Simulation summary

Compound  Space group  Functional  Remark  Formation energy [eV per atom]
NbIr2Cu  I4/mmm  DFT (LDA)  doubtful: it includes the strain energy of another functional's geometry  -0.4
SrHgPb  P63mc, hexagonal  rev-vdW-DF2  doubtful: it includes the strain energy of another functional's geometry  -0.5